Q: What does r2SCAN+D3(BJ) give for a neutral S vacancy (V_S) (site 4 of 7) in Hf3ZrS7Se (P3m1, No. 156) (36-atom cell, from the pure elements)?
A: The formation energy is 4.56 eV.

Task: estimate the MACE-MPA-0 (machine-learned potential) result for Mg4In4Sn (I4/mmm, No. 139) (remark: without LO-TO splitting).
Answer: highest zone-center phonon 194 cm⁻¹

Q: What does PBEsol give for a neutral Sc vacancy (V_Sc) (site 1 of 2) in Sc3Mn2PdGe3 (Amm2, No. 38) (36-atom cell) (remark: not the ground state)?
A: The mean outward shift of the defect site's first shell of neighbours is -0.033 Å and the largest shift of a host atom is 0.481 Å.

Task: estimate the PBEsol+SOC result for B substituting for Pt (B_Pt) (site 1 of 3) in platinous sulfide (PtS) (P42/m, No. 84) (1 in 16) (remark: doubtful: the moment doesn't fit the electron count, so bands are partly filled on this k-mesh).
Answer: net spin moment of the cell 0.861 μB, largest spin moment on one atom 0.231 μB and largest orbital moment on one atom, in size 0.010 μB

Task: estimate the HSEsol result for a neutral S vacancy (V_S) in Y8PSe4S3 (R-3m, No. 166) (32-atom cell).
Answer: density of states within about 0.4 eV of the Fermi level 0.351 states/eV per atom

Q: What does PBEsol+D3(BJ) give for a sheet of SiBiTe3?
A: The electron affinity is 4.08 eV.

Task: estimate the r2SCAN+D3(BJ) result for a sheet of SnWMoS6 (Cm, No. 8) (2 layers).
Answer: electron effective mass 1.91 electron masses

Q: What does SOGGA give for a (100) slab of CaIrFeGe2 (I-4m2, No. 119) (4.1 Å film)?
A: The density of states within about 0.2 eV of the Fermi level is 0.650 states/eV per atom, the spin polarisation near the Fermi level is -39.31 % and the largest spin moment on one atom is 2.425 μB.

Q: What does vdW-DF-C09 give for NiSbO4 (I41md, No. 109)?
A: The density of states within about 0.4 eV of the Fermi level is 0.307 states/eV per atom, the spin polarisation near the Fermi level is -12.18 % and the largest spin moment on one atom is 0.787 μB.

Q: What does LDA give for a neutral H interstitial in Ti2NbSi6 (C222) (36-atom cell)?
A: The density of states within about 0.4 eV of the Fermi level is 0.305 states/eV per atom.

Q: What does r2SCAN give for the (100) surface of Cs3PtO4 (I4/mmm) (16.8 Å film)?
A: The calculated band gap is 0.00 eV.

Task: estimate the HSEsol result for O3-lithium titanium disulfide.
Answer: density of states within about 0.4 eV of the Fermi level 0.427 states/eV per atom